Calculated properties

rev-vdW-DF2 gives monoclinic As$_{4}$Te$_{3}$S$_{3}$ in Cm, No. 8 a mixing energy relative to As$_{2}$Te$_{3}$ and As$_{2}$S$_{3}$ in the C2/m structure of 18.56 meV atom⁻¹.
r2SCAN+D4 gives monoclinic As$_{4}$TeS$_{5}$ in Cm, No. 8 (remark: doubtful: it includes the strain energy of another functional's geometry) a mixing energy relative to As$_{2}$Te$_{3}$ and As$_{2}$S$_{3}$ in the C2/m structure of 11.72 meV atom⁻¹.